r²SCAN predicts that an O atom (bonded to 2 Ga and 1 Zn at 1.83 to 1.97 Å) in reduced-density amorphous InGaZnO<sub>4</sub> (ρ = 5.24 g cm⁻³) (non-defective cell, melt-quench realization 2) (remark: such values missed their lab check; a learned potential made the glass) has a ¹⁷O C_Q of 5.65 MHz and an asymmetry parameter η of the electric field gradient tensor of 0.19.